Within rev-vdW-DF2, HS [P41212] is found to have a shear modulus (VRH average) of 5.99 GPa, an aggregate Young's modulus Y (VRH) of 15.31 GPa, an elastic modulus C11 of 17.49 GPa, an elastic modulus C12 of 9.40 GPa and an elastic modulus C13 of 8.01 GPa. Hf5SiN8 [R-3m] was studied in PET-OMAD-S (machine-learned potential), where its elastic modulus C11 equals -1161 GPa, its elastic modulus C12 equals 1729 GPa, its elastic modulus C13 equals 154.5 GPa, its elastic modulus C33 equals 290.7 GPa and its elastic modulus C44 equals -2141 GPa. rock-salt YS was studied in LAK, where its E_f equals -2.18 eV per atom. Fe5Co2MnNi2 [P4/mmm] was studied in CHGNet 0.3.0 (machine-learned potential), where its volume per atom equals 11.3 A^3/atom.